First-principles data

r2SCAN+rVV10 predicts that a surface O atom (bonded to Si, and to Si of the adsorbate; level with the adsorbate-free surface's top heavy atom) beside the adsorbed product of the step O-SiH(NMe2)2* + O3 → O-SiH(NMe2)(NMeCH2-OOOH)* (earlier: SiH(NMe2)3 binds at O-H and loses NMe2 as HNMe2) on α-cristobalite SiO$_2$(101) slab with single (Q3) silanols at a coverage of 4.9 nm⁻² (coverage 0.61 × 10¹⁴ cm⁻²) (remark: the product may have lower forms) has a bond length O-Si of 1.61 Å and a bond length O-Si (to the adsorbate) of 1.63 Å.

HSE06 hybrid DFT gives interstitial helium (He$_{i}$) in CuAu-I ordered InGaAs$_2$ (ordered alloy, at the energy minimum of the migration path) (remark: a rival form or path lies close; not checked against measurements) a relaxation volume (charge 0) of 4.1 Å³.

DD-PBE0 on HSE06 geometries gives Ti on Al's site in wurtzite AlN (space group P63mc) (charge -1, spin 1, about C3v symmetry, nucleus: N with 3 Al at 1.83 to 1.85 Å and 1 Ti at 2.07 Å, 2.07 Å from the atom with the most spin, mean of 3 alike) an isotropic ¹⁴N hyperfine coupling a of -1.91 MHz, an axial ¹⁴N hyperfine coupling b (A∥ = a + 2b) of 0.50 MHz, a quadrupole coupling eQVzz/h of ¹⁴N of -0.70 MHz and a net spin on the atom (in its Voronoi cell) of 0.045 electrons.

HSE06-D3//r2SCAN+rVV10 gives SiMe3(NMe2) adsorbed on hydroxylated MgO(111), with 13.1 bridging OH per nm² (molecular adsorption, coverage 1.09 nm⁻²) (remark: not checked against measurements) an adsorption energy (negative if bound) of -0.80 eV.

binary-encounter-Bethe (BEB) theory on G0W0 levels//ωB97X-D3(BJ) predicts that gaseous RuI2(CO) (name: carbonyldiiodoruthenium) (remark: not checked against measurements) has a peak total electron-impact ionization cross section of 19.5 Å² and an electron energy at the peak of the ionization cross section of 62 eV.

DD-PBE0 on HSE06 geometries predicts that the aluminum–nitrogen complex (Al$_{Hf}$–N$_{O}$) in o-hafnium(IV) oxide (space group Pca2$_1$, orthorhombic) (charge +1, spin 1/2, on the O site with 3 Hf at a mean 2.10 Å, about C1 symmetry, nucleus: O with 1 N at 1.41 Å and 2 Hf at 2.15 to 2.27 Å, 1.41 Å from the atom with the most spin) (remark: the electron may be partly the host's own) has an isotropic ¹⁷O hyperfine coupling a of -7.02 MHz, an axial ¹⁷O hyperfine coupling b (A∥ = a + 2b) of -18.9 MHz, a quadrupole coupling eQVzz/h of ¹⁷O of -11.8 MHz and a net spin on the atom (in its Voronoi cell) of 0.098 electrons.

HSE06 hybrid DFT predicts that Si on C's site near the interface of nitrided SiO2 on the polar faces of 4H-SiC (3.8 Å into the 4H-SiC from interface 1, the Si face, (0001), of 4H-SiC against nitrided SiO2, at a site bonded to 4 Si) (remark: one site in one model; one charge is only metastable; this method missed its lab check) has a vertical level above valence band of 4H-SiC (charge +2 to +1) of 0.04 eV, a relaxation energy after the vertical transition (charge +2 to +1) of 0.33 eV and a mass-weighted displacement ΔQ between the charge states (+2/+1) of 1.0 amu^½ Å.

PBEsol on r2SCAN geometries gives the N primary knock-on atom (PKA) in gallium mononitride (space group P6$_3$mc, hexagonal) (wurtzite, PKA bonded to 4 Ga, 192-atom supercell at 0 K, recoil direction [-0.79 -0.21 1 -0.34], 40° from the direction to a bonded neighbor, impact parameter 1.2 Å with the Ga atom 1.5 Å ahead, single trajectory at a PKA energy of 42.8 eV) (remark: not checked against measurements) a potential energy over the perfect crystal's (at the trajectory's highest frame) of 29.92 eV.

DFT (PBEsol) predicts that Be/Ti co-doped rocksalt AlN with 4.17% Be and 4.17% Ti on the cation sites (stress-free, Al$_{44}$Be$_2$Ti$_2$N$_{48}$ SQS supercell, one configuration) (remark: not checked against measurements) has a lattice constant a of 4.050 Å.

r2SCAN meta-GGA predicts that a Si dangling bond (backed by one Ge, one O and one Si) with added NH2 near the interface of HfO2/SiO2 on Si0.5Ge0.5(001) strained to Si (0.6 Å into the Si0.5Ge0.5 from interface 1, the upper (001) face of Si0.5Ge0.5 against SiO2) (remark: one site in one model; the site was built around H, so may be tight; a lower structure may be missing; not checked against measurements) has a passivation reaction energy (negative if exothermic) exchanging atoms with N2 molecules and H2 molecules (Fermi level at mid-gap of Si0.5Ge0.5) of -2.47 eV and a passivation reaction energy (negative if exothermic) from NH3, releasing 1/2 H2 (Fermi level at mid-gap of Si0.5Ge0.5) of -1.48 eV.

TASK predicts that a V_O–H complex near the m-HfO$_2$(001)/a-SiO$_2$ interface (0.6 Å into the a-SiO$_2$ from interface 1) (remark: one site in one model; a metastable level in HSE06; the passivant doesn't stay bonded at the defect; a nearby site is lower; a lower state of another sort isn't counted; includes a wider rearrangement of the stack; the same calculation in HSE06 missed its lab check) has a transition level above valence band of monoclinic HfO2 (+3/+2) of 3.78 eV.

ωB97M-V/SMD//B3LYP-D4 gives the aqueous-phase H$_2$O$_2$/HF oxidation of the Si–Si bond in a SiHF$_2$-SiH$_3$ cluster representing silicon (3 additional explicit water molecules, 1 M preassociated etchant, stepwise oxidation) (remark: this method missed its lab check) a gas-phase electronic part of the Gibbs energy barrier at 25 °C of 23.9 kJ/mol, a continuum solvation part of the Gibbs energy barrier at 25 °C of -12.4 kJ/mol, a zero-point part of the Gibbs energy barrier at 25 °C of -1.6 kJ/mol, a thermal enthalpy part of the Gibbs energy barrier at 25 °C of 1.1 kJ/mol and an entropic (-TΔS) part of the Gibbs energy barrier at 25 °C of 47.2 kJ/mol.

r2SCAN meta-GGA predicts that the interstitial-interstitial H–O complex in cobalt metal (space group Fm-3m, cubic) (supercell of 108 sites, d(H–O) = 5.00 Å, no host neighbors in common, CN(H–Co) = 6, CN(O–Co) = 6) has a magnetic moment of H of 0.02 μB and a magnetic moment of O of 0.17 μB.

RPBE predicts that a Si dangling bond (backed by two O and one Si) near the interface of SiO2 on Si(001) (model 2) (0.9 Å into the amorphous SiO2 from interface 1, total charge 0, reaction: Si-Cl + H2O → Si-OH + HCl) (remark: one path at one site in one model; not checked against measurements) has a forward barrier of 1.56 eV, a reverse barrier of 1.70 eV and a reaction energy (final less initial state) of -0.14 eV.

harmonic transition-state theory on optB88-vdW//rev-vdW-DF2 gives the surface reaction Ir(CH$_2$CHCH$_2$)(CO)$_3$(ads) → Ir(CO)$_3$(ads) + CH$_2$CHCH$_2$(ads) on NH-covered Ir(111) (5.6 NH per nm²) (surface cell area 1.61 nm²) (remark: the same calculation in rev-vdW-DF2 missed its lab check on clean surfaces' barriers; the layer has a lower arrangement that the search missed; the barrier may be far too high, as the path may not begin at the reactant's lowest pose; the layer rearranges into a higher form than its reference, and a lower one may exist; the search may have missed a lower arrangement of the layer; the barrier may be far too high, as the top wasn't joined to the reactant; no saddle, as the path falls straight to the products; may be too fast, as any rise to the separated fragments isn't counted) a log10 of the reaction probability per collision from the gas (300 °C, if the layer doesn't block it) of 0.0.

ωB97X-D3(BJ) predicts that the gas-phase abstraction Mo((CH3)3CN)2(N(CH3)2)2 + H → Mo((CH3)3CN)2(CH3NCH2)(N(CH3)2) + H2 has a Hirshfeld charge on the Mo in the first product of 0.75 e, a H-H distance (new bond in the second product) of 0.76 Å and a H-H Mayer bond order (new bond in the second product) of 1.00.

r2SCAN+rVV10 gives a surface N atom (bonded to H and Si, and to Si of the adsorbate; accepting an H bond from N, donating an H bond to N; level with the adsorbate-free surface's top heavy atom) beside the adsorbed product of the step N-SiH(NMe2)2* + H → N-SiH(NMe2)(NMeCH2)* + H2 (earlier: SiH(NMe2)3 binds at N-H and loses NMe2 as HNMe2) on β-Si$_3$N$_4$(0001) termination carrying 6.0 NH$_2$ + 6.0 NH per nm² (coverage 0.67 × 10¹⁴ cm⁻²) (remark: the product may have lower forms) a bond length N-H of 1.03 Å, a bond length N-Si of 1.73 Å, a bond length N-Si (to the adsorbate) of 1.70 Å, a hydrogen-bond length from H to its acceptor (accepted from N) of 2.38 Å and a hydrogen-bond length from H to its acceptor (donated to N) of 1.95 Å.

r2SCAN+rVV10 gives the reaction S-S + CH3OH → S-OCH3 + H-S of one molecule with one S-S bond in vitreous GeS$_2$ (minimum from a search over such bonds) (remark: barely checked against measurements; a learned potential made the glass; probably about 0.2 eV too low, to judge by coupled cluster on molecules; a higher saddle may lie on the way) a transition-state energy (relative to the free gas and the empty glass) of 2.11 eV.

HSE06-D3(BJ)//r2SCAN+rVV10 predicts that the ligand transfer F* + SiCl(CH3)3 → Cl* + SiF(CH3)3, which hands Cl to a top Al atom (originally bonded to 5 F) on α-AlF$_3$(01-12), five-coordinated site (1.92 nm² surface cell) (remark: not checked against measurements; the ligand ends on another atom) has a reaction energy (from the most strongly bound state found to the separated products) of 1.73 eV.

harmonic transition-state theory on optB88-vdW//rev-vdW-DF2 predicts that WO$_2$Cl$_2$* → WO$_2$Cl* + Cl* on O-precovered, Si-terminated tetragonal WSi$_2$(112) (12.9 O/nm²) (surface cell area 1.24 nm²) (remark: the same calculation in rev-vdW-DF2 missed its lab check on clean surfaces' barriers; the surface itself rearranges; may include a further rebuilding of the surface; any barrier to entering the layer is left out) has a log10 of the reaction probability per collision from the gas (300 °C, if the layer doesn't block it) of -3.2.

r2SCAN meta-GGA predicts that an O atom (bonded to 1 Ga and 3 Zn; 3.09 Å from the defect) at an O vacancy holding two H (charge +2; as one H on metal and a hydroxyl; the missing O was bonded to 4 Zn; nearest metals Zn at 1.8 Å, Zn at 1.9 Å, Zn at 2.1 Å, Zn at 2.4 Å and Zn at 3.4 Å) in amorphous gallium-zinc oxide (1:2 Ga:Zn) (remark: not checked against measurements; a learned potential made the glass; without the cell's charged background, about 0.2 eV higher per unit of positive charge; with the core hole its sign may differ) has an initial-state O 1s binding-energy shift (relative to its element's mean in the defect-free film) of 0.38 eV and an initial-state O 1s binding-energy shift (relative to the same atom without the defect) of -0.04 eV.

DD-RSH-CAM + a hydrogenic model with r2SCAN's band mass gives tin incorporated on the gallium sublattice (Sn$_{Ga}$) in Ga$_7$AlAs$_8$ (space group F-43m, cubic) (alloy with ordered site occupancy, 4a crystallographic site with 4 adjacent arsenic atoms, 2.46 Å away on average) (remark: spin-orbit coupling matters here, and is left out; this method missed its lab check) a transition level above valence band (+1/0) of 1.71 eV and a transition level below conduction band (+1/0) of 0.00 eV.

DD-RSH-CAM gives interstitial chromium (Cr$_{i}$) in alpha-quartz germanium(IV) oxide (remark: this charge state isn't settled) a distance from the Cr atom to its nearest neighbour, O (charge -1) of 1.87 Å.

PBEsol on HSE06 geometries predicts that the magnesium–molybdenum complex (Mg$_{In}$–Mo$_{In}$) in bixbyite diindium trioxide (space group Ia-3, cubic) (charge +1, spin 1/2, on the In site with 6 O at a mean 2.18 Å and the In site with 6 O at a mean 2.19 Å, about C1 symmetry, nucleus: In with 6 O at 2.12 to 2.29 Å, 3.34 Å from the atom with the most spin) (remark: the isotropic part lacks core polarization) has an isotropic ¹¹⁵In hyperfine coupling a of 502 MHz and an axial ¹¹⁵In hyperfine coupling b (A∥ = a + 2b) of 5.76 MHz.